[PBEsol] (001) As1 Pd2 Se1 surface in P21/c, 14.2 Å film: surface energy = 0.93 J/m2
[PET-OMAD-S (machine-learned potential)] Ba2PdSn6 in P-3m1, (10-10) surface, 17.8 Å film: surface energy = 0.36 J/m2
[vdW-DF-cx] (110) Pd1 Rh1 Sc2 surface in P4/mmm, 11.3 Å film (remark: doubtful: it includes the strain energy of another functional's geometry): surface energy = 1.74 J/m2
[r2SCAN] (100) As4 In5 P1 surface in I4/mmm, 7.9 Å film: surface energy = 0.56 J/m2
[PET-OMat-S (machine-learned potential)] (11-20) Ni3 Sn2 Zr2 surface in R3m, 8.7 Å film: surface energy = 1.48 J/m2
[optB88-vdW] (001) Cu2 Pt1 surface in I41/amd, 22.3 Å film (remark: doubtful: it includes the strain energy of another functional's geometry): surface energy = 1.99 J/m2
[PBEsol] Ti3VCo4 in P4/mmm, (110) surface, 4.1 Å film: surface energy = 2.05 J/m2
[PBEsol] (110) La3 Sc1 Zn4 surface in P4/mmm, 12.3 Å film: surface energy = 0.95 J/m2
[r2SCAN+SOC] (100) Au3 Cu1 surface in Pmmn, 11.6 Å film (remark: doubtful: it includes the strain energy of another functional's geometry): surface energy = 0.98 J/m2
[MACE-MPA-0 (machine-learned potential)] (100) Au5 Ta1 surface in C2/m, 17.9 Å film: surface energy = 0.78 J/m2
[LDA] (101) Ga6 Y1 surface in P4/nbm, 11.6 Å film (remark: doubtful: it includes the strain energy of another functional's geometry): surface energy = 1.11 J/m2
[r2SCAN+SOC] Hf4ZrC5 in I4/mmm, (110) surface, 9.2 Å film (remark: doubtful: it includes the strain energy of another functional's geometry): surface energy = 1.86 J/m2
[LDA] TiTe4 in P4/mcc, (110) surface, 18.2 Å film (remark: doubtful: it includes the strain energy of another functional's geometry): surface energy = 0.31 J/m2
[r2SCAN] (100) Bi1 Pd3 surface in Pmma, 16.4 Å film: surface energy = 0.95 J/m2
[PBEsol+D3] BaMgSi in Pnma, (010) surface, 7.1 Å film: surface energy = 1.05 J/m2
[r2SCAN+SOC] W3Si4 in I4/mmm, (100) surface, 7.9 Å film: surface energy = 3.01 J/m2